DFT results

At the r2SCAN level, V_B^0 (site 3 of 3) in orthorhombic titanium tantalum boride TiTaB3 (space group Cmcm, orthorhombic) (50-atom cell) shows an avg. 1NN radial relaxation around the defect (+ outward, − inward) of 0.035 angstrom and a maximum change in position of a host atom of 0.057 angstrom. According to r2SCAN, a neutral Nb vacancy (3-fold site) in Nb2VWC3 (space group R3m) (28-atom cell) has an avg. 1NN radial relaxation around the defect (+ outward, − inward) of -0.059 angstrom and a maximum change in position of a host atom of 0.102 angstrom. According to r2SCAN, V_Hf^0 in trigonal hafnium nickel arsenide HfNi2As2 (space group P-3m1, trigonal) (30-atom cell) has an avg. 1NN radial relaxation around the defect (+ outward, − inward) of 0.008 angstrom and a maximum change in position of a host atom of 0.104 angstrom. According to r2SCAN, Ru_Cu^0 (4-fold site) in monoclinic ruthenium copper oxide RuCu2O5 (space group C2/m, monoclinic) (32-atom cell) has an avg. 1NN radial relaxation around the defect (+ outward, − inward) of 0.035 angstrom and a maximum change in position of a host atom of 0.586 angstrom. At the r2SCAN level, a neutral Zn vacancy (5-fold site) in La3ScZn4 (space group P4/mmm) (32-atom cell) shows an avg. 1NN radial relaxation around the defect (+ outward, − inward) of 0.002 angstrom and a maximum change in position of a host atom of 0.272 angstrom. According to r2SCAN, Al_Pt^0 in monoclinic MgZr3Pt2PdAl2 (space group Cm, monoclinic) (27-atom cell) has an avg. 1NN radial relaxation around the defect (+ outward, − inward) of 0.065 angstrom and a maximum change in position of a host atom of 0.205 angstrom. At the r2SCAN level, V_Tl^0 in cubic nickel thallium osmium oxide NiTl2OsO6 (space group Fm-3m, cubic) (40-atom cell) (remark: not the ground state) shows an avg. 1NN radial relaxation around the defect (+ outward, − inward) of 0.017 angstrom and a maximum change in position of a host atom of 0.049 angstrom. According to r2SCAN, V_Mg^0 in tetragonal magnesium platinum palladium antimonide MgPt4PdSb (space group P4/mmm, tetragonal) (28-atom cell) has an avg. 1NN radial relaxation around the defect (+ outward, − inward) of -0.042 angstrom and a maximum change in position of a host atom of 0.056 angstrom. According to r2SCAN, V_Ga^0 (site 4 of 5) in monoclinic ordered Ga3.5Al0.5N3P (space group Pm, monoclinic) (32-atom cell) has an avg. 1NN radial relaxation around the defect (+ outward, − inward) of 0.112 angstrom and a maximum change in position of a host atom of 0.498 angstrom. According to r2SCAN, V_Zn^0 in monoclinic Sr2ZnGa2 intermetallic (space group C2/m, monoclinic) (30-atom cell) has an avg. 1NN radial relaxation around the defect (+ outward, − inward) of 0.203 angstrom and a maximum change in position of a host atom of 0.272 angstrom. According to r2SCAN, Mg_Cu^0 in hexagonal Ba4Mg2RhCu intermetallic (space group P-6m2, hexagonal) (32-atom cell) has an avg. 1NN radial relaxation around the defect (+ outward, − inward) of 0.297 angstrom and a maximum change in position of a host atom of 0.297 angstrom. At the r2SCAN level, a neutral Mn-on-Y antisite in YMnCo4 (space group #216) (24-atom cell) shows an avg. 1NN radial relaxation around the defect (+ outward, − inward) of -0.090 angstrom and a maximum change in position of a host atom of 0.122 angstrom. At the r2SCAN level, a neutral Ga-on-Pt antisite in Mg2PtGaO6 (space group R3) (40-atom cell) shows an avg. 1NN radial relaxation around the defect (+ outward, − inward) of 0.022 angstrom and a maximum change in position of a host atom of 0.172 angstrom. According to r2SCAN, a neutral Si-on-Sc antisite in Sc2Pt4AlSi3 (space group P-4m2) (40-atom cell) has an avg. 1NN radial relaxation around the defect (+ outward, − inward) of 0.009 angstrom and a maximum change in position of a host atom of 0.132 angstrom. At the r2SCAN level, V_Ba^0 (site 1 of 2) in monoclinic Ba6RhPd intermetallic (space group C2/m, monoclinic) (32-atom cell) shows an avg. 1NN radial relaxation around the defect (+ outward, − inward) of 0.323 angstrom and a maximum change in position of a host atom of 0.446 angstrom. At the r2SCAN level, V_Ti^0 (12-fold site) in cubic titanium nitride Ti4N (space group Pm-3m, cubic) (35-atom cell) shows an avg. 1NN radial relaxation around the defect (+ outward, − inward) of 0.043 angstrom and a maximum change in position of a host atom of 0.048 angstrom. According to r2SCAN, W_Ti^0 in hexagonal titanium tungsten aluminum carbide TiWAlC (space group P-6m2, hexagonal) (32-atom cell) has an avg. 1NN radial relaxation around the defect (+ outward, − inward) of 0.010 angstrom and a maximum change in position of a host atom of 0.021 angstrom. According to r2SCAN, V_F^0 (site 3 of 3) in orthorhombic cesium scandium fluoride CsSc2F7 (space group Cmmm, orthorhombic) (30-atom cell) has an avg. 1NN radial relaxation around the defect (+ outward, − inward) of -0.166 angstrom and a maximum change in position of a host atom of 1.069 angstrom. At the r2SCAN level, In_P^0 (site 2 of 5) in trigonal In5AlP5Sb (space group P3m1, trigonal) (48-atom cell) shows an avg. 1NN radial relaxation around the defect (+ outward, − inward) of 0.163 angstrom and a maximum change in position of a host atom of 0.200 angstrom. At the r2SCAN+D3(BJ) level, a neutral Pt-on-S antisite in PtSTe (space group C2/m) (36-atom cell) shows an avg. 1NN radial relaxation around the defect (+ outward, − inward) of -0.014 angstrom and a maximum change in position of a host atom of 0.159 angstrom. At the r2SCAN level, a neutral Y-on-Pd antisite in Y2PdAuAl4 (space group Amm2) (32-atom cell) shows an avg. 1NN radial relaxation around the defect (+ outward, − inward) of 0.185 angstrom and a maximum change in position of a host atom of 0.372 angstrom. According to r2SCAN, In_Pd^0 in rhombohedral Sc4Pd2CuIn intermetallic (space group R-3m, rhombohedral) (32-atom cell) (remark: doubtful: the result may have an error that comes from the set-up or the analysis) has an avg. 1NN radial relaxation around the defect (+ outward, − inward) of 0.035 angstrom. According to r2SCAN, V_Ta^0 in tetragonal yttrium tantalum cobalt boride YTaCo4B4 (space group P4/mmm, tetragonal) (40-atom cell) has an avg. 1NN radial relaxation around the defect (+ outward, − inward) of -0.014 angstrom and a maximum change in position of a host atom of 0.070 angstrom. At the r2SCAN level, Bi_As^0 in trigonal mercury bismuth arsenide HgBiAs (space group P3m1, trigonal) (27-atom cell) shows an avg. 1NN radial relaxation around the defect (+ outward, − inward) of 0.146 angstrom and a maximum change in position of a host atom of 0.408 angstrom. According to r2SCAN, a neutral Lu vacancy in LuScZrO5 (space group Cmc21) (32-atom cell) has an avg. 1NN radial relaxation around the defect (+ outward, − inward) of 0.178 angstrom and a maximum change in position of a host atom of 0.321 angstrom. According to r2SCAN+rVV10, Sn_W^0 (next to 1 S and 5 Se) in monoclinic W3SnS4Se4 (space group Pm, monoclinic) (24-atom cell) has an avg. 1NN radial relaxation around the defect (+ outward, − inward) of 0.112 angstrom and a maximum change in position of a host atom of 0.162 angstrom. At the r2SCAN level, Sr_In^0 in cubic SrPd4In intermetallic (space group F-43m, cubic) (24-atom cell) shows an avg. 1NN radial relaxation around the defect (+ outward, − inward) of 0.050 angstrom and a maximum change in position of a host atom of 0.051 angstrom. According to r2SCAN, As_Cu^0 (12-fold site) in tetragonal calcium copper arsenide CaCu6As2 (space group P4/mmm, tetragonal) (36-atom cell) has an avg. 1NN radial relaxation around the defect (+ outward, − inward) of 0.041 angstrom and a maximum change in position of a host atom of 0.052 angstrom. At the r2SCAN level, V_Li^0 in monoclinic lithium ruthenium bismuth oxide LiRuBi2O6 (space group P2_1/c, monoclinic) (40-atom cell) (remark: not the ground state) shows an avg. 1NN radial relaxation around the defect (+ outward, − inward) of 0.087 angstrom and a maximum change in position of a host atom of 0.254 angstrom. At the r2SCAN level, V_Al^0 (site 5 of 5) in triclinic Ag3Al5 intermetallic (space group P1, triclinic) (32-atom cell) shows an avg. 1NN radial relaxation around the defect (+ outward, − inward) of -0.033 angstrom and a maximum change in position of a host atom of 0.075 angstrom. At the r2SCAN level, Vac_V^0 (site 3 of 3) in monoclinic potassium vanadium sulfide KV5S8 (space group C2/m, monoclinic) (28-atom cell) shows an avg. 1NN radial relaxation around the defect (+ outward, − inward) of 0.047 angstrom and a maximum change in position of a host atom of 0.230 angstrom. At the r2SCAN level, V_In^0 in hexagonal Fe3In intermetallic (space group P6_3/mmc, hexagonal) (24-atom cell) shows an avg. 1NN radial relaxation around the defect (+ outward, − inward) of -0.102 angstrom and a maximum change in position of a host atom of 0.156 angstrom.